Calculated properties

| Compound | System | Theory | Result |
|---|---|---|---|
| gaseous GeH3(NCO) | name: (isocyanato)germane | ωB97X-D3(BJ) | ZPVE 1.015 eV; maximum harmonic vibrational wavenumber 2367 cm^-1 |
| gaseous Ru(OH)3 | name: trihydroxoruthenium | ωB97X-D3(BJ) | ZPVE 1.158 eV; lowest harmonic vibrational frequency 190 cm^-1; maximum harmonic vibrational wavenumber 3820 cm^-1 |